{"formula": "Rb2PaSi3O9", "sg": "P63/m", "xc": "r2SCAN", "absolute value of the spin moment μ_S at the Pa site (SOC included) [μ_B]": 0.75}
{"formula": "NaAcCoO₄", "sg": "P2₁/m, monoclinic", "xc": "r²SCAN+U", "absolute value of the spin moment μ_S at the Co site (SOC included) [μ_B]": 2.95, "absolute value of the spin moment μ_S at the O site (SOC included) [μ_B]": 0.37}
{"formula": "AgCuHg₂F₈", "sg": "P1̄, triclinic", "xc": "r2SCAN", "absolute value of the spin moment μ_S at the Ag site (SOC included) [μ_B]": 0.54, "absolute value of the spin moment μ_S at the Cu site (SOC included) [μ_B]": 0.71}
{"formula": "AgIrBr₂F₄", "sg": "P1̄, triclinic", "xc": "r2SCAN", "absolute value of the spin moment μ_S at the Ir site (SOC included) [μ_B]": 0.58}
{"formula": "Na₃Sc₂NpSe₆", "sg": "C2/m, monoclinic", "xc": "r2SCAN", "absolute value of the spin moment μ_S at the Np site (SOC included) [μ_B]": 3.54}
{"formula": "Ba₄Mn₃PuO₁₂", "sg": "C2/m, monoclinic", "xc": "r²SCAN+U", "absolute value of the spin moment μ_S at the Mn site (SOC included) [μ_B]": 2.56, "absolute value of the spin moment μ_S at the Pu site (SOC included) [μ_B]": 3.27}
{"formula": "U₂AsN₂", "sg": "P3̄m1, trigonal", "xc": "r2SCAN", "absolute value of the spin moment μ_S at the U site (SOC included) [μ_B]": 1.15, "absolute value of the spin moment μ_S at the As site (SOC included) [μ_B]": 0.12, "net spin magnetisation including spin-orbit coupling [μB per formula unit]": 2.73}
{"formula": "TlOsO₄", "sg": "I4₁/a, tetragonal", "xc": "r2SCAN", "absolute value of the spin moment μ_S at the Os site (SOC included) [μ_B]": 0.28}
{"formula": "Fe₃CoPt₄", "sg": "Pmma, orthorhombic", "xc": "r2SCAN", "absolute value of the spin moment μ_S at the Fe site (SOC included) [μ_B]": 3.30, "absolute value of the spin moment μ_S at the Co site (SOC included) [μ_B]": 2.11, "absolute value of the spin moment μ_S at the Pt site (SOC included) [μ_B]": 0.41, "net spin magnetisation including spin-orbit coupling [μB per formula unit]": 13.09}
{"formula": "NiU₃O₁₀", "sg": "P1̄, triclinic", "xc": "r²SCAN+U", "absolute value of the spin moment μ_S at the Ni site (SOC included) [μ_B]": 1.69}
{"formula": "RaEuFe₂O₅", "sg": "I4/mmm, tetragonal", "xc": "r²SCAN+U", "absolute value of the spin moment μ_S at the Eu site (SOC included) [μ_B]": 6.21, "net spin magnetisation including spin-orbit coupling [μB per formula unit]": 0.69}
{"formula": "Fr₂PuO₄", "sg": "I4/mmm, tetragonal", "xc": "r2SCAN", "absolute value of the spin moment μ_S at the Pu site (SOC included) [μ_B]": 1.78}
{"formula": "FrMn(HSO₄)(SO₄)·2H₂O", "sg": "P1, triclinic", "xc": "r²SCAN+U", "absolute value of the spin moment μ_S at the Mn site (SOC included) [μ_B]": 4.28, "net spin magnetisation including spin-orbit coupling [μB per formula unit]": 5.00}
{"formula": "Sc2MgHf2", "sg": "P-3m1", "xc": "r2SCAN", "absolute value of the spin moment μ_S at the Sc site (SOC included) [μ_B]": 0.26}
{"formula": "Tl₂Pu₂TiS₆", "sg": "C2/m, monoclinic", "xc": "r²SCAN+rVV10", "absolute value of the spin moment μ_S at the Pu site (SOC included) [μ_B]": 4.46, "absolute value of the spin moment μ_S at the Ti site (SOC included) [μ_B]": 0.21, "net spin magnetisation including spin-orbit coupling [μB per formula unit]": 9.70}
{"formula": "Rb₂PuCl₆", "sg": "P6₃mc, hexagonal", "xc": "r²SCAN+rVV10", "absolute value of the spin moment μ_S at the Pu site (SOC included) [μ_B]": 3.65, "net spin magnetisation including spin-orbit coupling [μB per formula unit]": 3.84}